Computed values

hcp Al (P63/mmc) by TPSS (remark: doubtful) => mean Fermi velocity 14.49 10⁵ m/s
MoWO5 (I4mm) by MACE-MPA-0 (machine-learned potential) => lowest optical phonon at the zone centre (negative if imaginary) -108.3 cm⁻¹
V4AgAl11 (P4mm) by GGA-PBE => largest spin moment on one atom 0.000 μB
ordered Sn0.5Ge0.5O2 (Cmmm), +3.6% shear, axes [001] and [010] by r²SCAN => calculated smallest direct gap 1.673 eV